{"compound": "chalcopyrite cadmium silicon arsenide", "space_group": "I-42d", "system": "carriers: holes", "method": "HSE06 with spin-orbit coupling where it matters, averaged at 300 K, over all directions", "HSE06 mean hole effective mass mh* [m_0]": 0.29}